{"compound": "SnMg₄S₄Te", "space_group": "R3m, rhombohedral", "method": "DFT (PBEsol)", "CBM effective mass [mₑ]": 0.35}
{"compound": "ordered BiAl₀.₇₅Ga₀.₂₅O₃", "space_group": "P1̄, triclinic", "method": "DFT (r2SCAN)", "CBM effective mass [mₑ]": 0.49}
{"compound": "ordered Mg₀.₅Cd₀.₂₅Zn₀.₂₅O", "space_group": "Amm2, orthorhombic", "method": "HLE16", "CBM effective mass [mₑ]": 0.40}
{"compound": "Zn₄Cd₂TeSSe₄", "space_group": "P1, triclinic", "method": "DFT (r2SCAN)", "CBM effective mass [mₑ]": 0.12}
{"compound": "ordered PbCdSe₀.₅S₀.₅Te", "space_group": "Pm, monoclinic", "method": "r2SCAN+rVV10", "remark": "doubtful", "CBM effective mass [mₑ]": 0.18}
{"compound": "Bi₂Ca₂Ba", "space_group": "P3̄m1, trigonal", "method": "DFT (r2SCAN)", "CBM effective mass [mₑ]": 0.52}
{"compound": "LiAuTiMg", "space_group": "F4̄3m, cubic", "method": "TM", "CBM effective mass [mₑ]": 0.85}
{"compound": "Na₂RbBN₂", "space_group": "I4/mmm, tetragonal", "method": "PBEsol+D3(BJ)", "CBM effective mass [mₑ]": 0.38}